DFT results

H-terminated Si(111) with one H per top-layer Si atom, etch step (*Si)3SiBr + Br(g) → (*Si)2SiBr2 + *Si• (Br• breaking the Si-Si back bond), in-plane supercell area: 1.15 nm2 by RPBE//r2SCAN+rVV10 (remark: r2SCAN+rVV10 missed its lab check on barriers; a barrierless path may exist; its electronic state is in doubt; semilocal DFT tends to lower or remove radicals' barriers; the etchant has already bound at the start; the saddle covers only part of the step; the saddle may be that of another motion) → transition-state energy relative to the final state, E_TS − E_FS 0.00 eV
fcc Al(111) with a H coverage of 8.1 atoms/nm², randomly deposited and annealed, mean value from 2 model surfaces, 111 Å² per periodic surface cell by r2SCAN + Boltzmann transport (remark: this method missed its lab check) → complement of the specularity parameter, 1 - p (0 for specular scattering) 0.786, slope of film resistivity versus inverse thickness per surface, thick-film limit 7.45 μΩ cm nm